Computed values

When a free-standing 2D crystal of S3SeSn2 in Pmn21 (1-layer-thick film) is calculated with DFT-LDA (remark: doubtful), the electron affinity is 5.41 eV.

We ran DFT (PBE) on the (11-20) face of CdPbSeTe in P3m1 (slab thickness = 6.9 Å) and found that its ionization energy is 4.83 eV.

We ran DFT (PBE) on the (11-20) face of C2NTa6 in P312 (slab thickness = 8.1 Å) (remark: doubtful: the cell's symmetry or starting geometry may have kept it from a lower structure) and found that its density of states within about 0.2 eV of the Fermi level is 0.725 states/eV per atom.

We ran PBE+D3(BJ) on a free-standing 2D crystal of Janus SSeSn in P3m1 (4L) (remark: doubtful) and found that its ionization energy is 5.46 eV.

We ran DFT (PBE) on the (010) face of indium monotelluride in C2/m (slab thickness = 8.9 Å) and found that its ionization energy is 4.95 eV.

When the Zn_Ga defect (next to 3 N) in AsGa6N3P2 in P31m (16.7% Zn substitution) is calculated with DFT-LDA, the lattice constant a is 5.938 Å, the lattice constant c is 5.973 Å, the mean distance from the doped site to its 3 nearest neighbours is 2.134 Å and the change in volume per atom is -1.783 %.

We ran hybrid DFT (HSE06) on the Mg_Sc defect in Al2GaN4Sc in Pm (+3% biaxial strain in the (010) plane ({11-20} of the parent hexagonal lattice), 1 in 4 substituted) and found that its computed widest gap near the Fermi level is 2.999 eV, its computed gap between filled and empty levels is 0.889 eV, its net spin moment of the cell is 1 μB and its largest spin moment on one atom is 0.335 μB.

We ran PBE+D3(BJ) on a free-standing 2D crystal of Hf3S5Se3Zr in Pm (2L) and found that its electron affinity is 5.26 eV.

When the (010) face of Ge2PdPt in Pmn21 (slab thickness = 11.4 Å) is calculated with PW91, the computed band gap is 0.00 eV.

When the (001) surface of SnGeO4 in P21/c (10.2 Å film) is calculated with DFT (PBEsol), the ionization energy is 7.29 eV.

When the (110) face of CdMgS2 in P4/mmm (slab thickness = 15.9 Å) is calculated with DFT (PBE), the ionization energy is 4.80 eV.

We ran DFT-LDA on Pb4ScTa in F222 (remark: doubtful: it includes the strain energy of another functional's geometry) and found that its formation energy is 0.12 eV per atom.

We ran RPBE on MoSi4W in Cmmm (remark: doubtful) and found that its density of states within about 0.2 eV of the Fermi level is 0.084 states/eV per atom.

We ran DFT (PBE) on the neutral v_Ge defect (6-fold site) in Ge2N4Si in R3m (28 atoms per supercell, pure elements as reference) and found that its formation energy is 6.66 eV.

When the (100) face of Ge5Si in Imm2 (H-capped slab of thickness 8.0 Å) is calculated with DFT (PBE) (remark: doubtful: it includes the strain energy of another functional's geometry), the surface energy relative to the bulk and H2 molecules is 0.326 J/m².

When BiO6Ru2Ti in R3 is calculated with MACE-MPA-0 (machine-learned potential), the volume is 11.8 Å³ per atom.

When the neutral Tl_Cu defect in Cu2Te2Tl in I4/mmm (25 atoms/cell) is calculated with DFT (r2SCAN), the density of states within about 0.4 eV of the Fermi level is 0.362 states/eV per atom.

When a sheet of Mo5Se7Te3 in Cm (1 layer) is calculated with PBE+D3(BJ), the formation energy is -0.44 eV per atom.

We ran hybrid DFT (HSE06) on the (010) face of As2GaIn3Sb2 in Cm (slab thickness = 4.4 Å) and found that its electron affinity is 3.48 eV.

When a sheet of MoSeTe in Pm (1 layer) is calculated with DFT-LDA (remark: doubtful: it includes the strain energy of another functional's geometry), the formation energy is -0.35 eV per atom.

When Br3CsSc in Pm-3m is calculated with SCAN, the density of states within about 0.4 eV of the Fermi level is 0.578 states/eV per atom.

When a neutral Al vacancy in ScAg2Al in Fm-3m (32-atom cell) is calculated with DFT (PBEsol), the density of states within about 0.4 eV of the Fermi level is 0.440 states/eV per atom.

We ran rev-vdW-DF2 on Nb substituting for Mo in TiMoSeTe3 in P3m1 (1 in 4) (remark: doubtful) and found that its substitution energy is -0.45 eV.

When Ba3SrTe4 in Pm-3m is calculated with DFT (PBEsol), the highest zone-centre vibration of the computed cell is 111.6 cm⁻¹ and the energy of mixing from BaTe and SrTe in the Fm-3m structure is 16.05 meV/atom.